Calculated properties

When atomic oxygen on the Si-terminated (112) face of tetragonal MoSi2 (oxygen overlayer of 9.7 atoms/nm² (8 per cell), most loosely bound atom at its most stable binding site, others left adsorbed) is calculated with rev-vdW-DF2 (remark: the layer reconstructs the surface, and other reconstructions may be lower; metastable, as a structure with another adatom moved lies lower), the frozen-host frequency of the lowest-lying of the three vibrational modes of the oxygen atom is 253 1/cm, the O vibrational frequency (second highest of three modes, frozen lattice) is 592 1/cm and the highest of the three O normal-mode frequencies in a rigid host is 656 1/cm.

We ran r²SCAN on an additional O atom in a-Ti42C17N41 (in one cell, at the most stable site, with nearby atoms Ti 1.75, Ti 1.94, N 2.55 Å away) (remark: a learned potential made the glass) and found that its O vib. freq. (lowest of 3, fixed host) is 165 1/cm, its second-highest of the three vibrational frequencies of O in the frozen host is 480 1/cm and its highest of the three normal-mode frequencies of oxygen in a rigid host is 678 1/cm.

We ran rev-vdW-DF2 on atomic oxygen adsorbed on the Si–Ti-terminated (0001) surface of Ti5Si3 (oxygen overlayer of 4.2 atoms/nm² (2 per cell), most loosely bound atom at its most stable binding site, others left adsorbed) and found that its frozen-host frequency of the lowest-lying of the three vibrational modes of the oxygen atom is 270 1/cm, its O vibrational frequency (second highest of three modes, frozen lattice) is 454 1/cm and its highest of the three O normal-mode frequencies in a rigid host is 535 1/cm.

We ran rev-vdW-DF2 on atomic O on the N-terminated ε-TaN(10-11) surface (O at 1.2 at./nm², strongest binding site) and found that its frozen-host frequency of the lowest-lying of the three vibrational modes of the oxygen atom is 232 1/cm, its O vibrational frequency (second highest of three modes, frozen lattice) is 443 1/cm and its highest of the three O normal-mode frequencies in a rigid host is 615 1/cm.

When the transition state for O penetration into the Ru(10-11) surface (O coverage 15.1 nm⁻² (10 per cell), least strongly bound atom between its lowest-energy surface and subsurface (depth ≤ 2.15 Å) sites, others stay on the surface) is calculated with rev-vdW-DF2 (remark: the highest saddle may be that of a move along the surface), the frequency ν of the softer of the two O vibrations perpendicular to the diffusion path, host held fixed is 501 1/cm and the wavenumber ν̃ of the higher of two localised O modes across the path in a static lattice is 560 1/cm.

We ran rev-vdW-DF2 on interstitial O in the Ir(100) subsurface (1.7 oxygen atoms per nm², in the most stable of the sites lying up to 2.15 Å under the surface) (remark: the real surface reconstructs, unlike this one) and found that its frozen-host frequency of the lowest-lying of the three vibrational modes of the oxygen atom is 452 1/cm, its O vibrational frequency (second highest of three modes, frozen lattice) is 478 1/cm and its highest of the three O normal-mode frequencies in a rigid host is 501 1/cm.

When an extra O atom in amorphous Ru80P20 (in one cell, at the most stable site, with nearby atoms Ru 1.99, Ru 2.02, Ru 2.03, Ru 2.08 Å away) is calculated with r²SCAN (remark: a learned potential made the glass), the O vib. freq. (lowest of 3, fixed host) is 425 1/cm, the second-highest of the three vibrational frequencies of O in the frozen host is 462 1/cm and the highest of the three normal-mode frequencies of oxygen in a rigid host is 548 1/cm.